Simulation summary

According to PBEsol on HSE06 geometries, interstitial Rh in monoclinic HfO2 in P21/c (charge +2, spin 1/2, about Ci symmetry, nucleus: Hf with 7 O at 2.02 to 2.29 Å, 4.72 Å from the atom with the most spin, mean of 2 alike) (remark: hardly checked against measurements for such a metal; the isotropic part lacks core polarization) has an isotropic ¹⁷⁷Hf hyperfine coupling a of 6.53 MHz and an axial ¹⁷⁷Hf hyperfine coupling b (A∥ = a + 2b) of 1.75 MHz.